First-principles data

Zr2HfC3 (I4/mmm) by PET-OMAD-S (machine-learned potential) -> average volume per atom 12.6 Å³/atom